Q: What does HSE06 ΔSCF on r2SCAN+rVV10 geometries give for an N atom (in H3N2; bonded to H and N, and to Al of the surface) of the adsorbed product of the step N2H4 → NHNH2* + H* (N2H4 dissociates at a bond to H) on pristine AlN (10-10) facet (1.08 nm⁻² coverage) (remark: not checked against measurements; the product may have lower forms)?
A: The core-level N 1s binding-energy shift (relative to N bonded to 2 H and N in gaseous N2H4) is -2.40 eV.

Task: estimate the PBEsol ΔSCF on r2SCAN+rVV10 geometries result for an N atom (bonded to 2 C and Ta, and to Si of the surface; one of 2 alike) of intact adsorbed Ta(NMe2)5 on dehydrated amorphous SiO<sub>2</sub> surface exposing strained silicon atoms and bearing 1.4 free OH groups per square nanometer (0.69 nm⁻² coverage) (remark: not checked against measurements; one small patch, and a learned potential made the glass; the surface is metastable, as it has a lower form; at best metastable, as a reacted form is lower).
Answer: core-level N 1s binding-energy shift (relative to N bonded to 2 C and Ta in gaseous Ta(NMe2)5, a mean over 5 such atoms) 1.52 eV

Task: estimate the PBEsol ΔSCF on r2SCAN+rVV10 geometries result for an N atom (in H6NSi2; bonded to 2 Si, and to Ti of the surface) of the adsorbed product of the step SiH3(NSi2H6) → SiH3* + NSi2H6* on pristine TiN (100) facet (0.86 nm⁻² coverage) (remark: not checked against measurements; the program warned about the relaxation's electronic state; the product may have lower forms).
Answer: core-level N 1s binding-energy shift (relative to N bonded to 3 Si in gaseous SiH3(NSi2H6), after adding the adsorbate-free surface's work function) -3.30 eV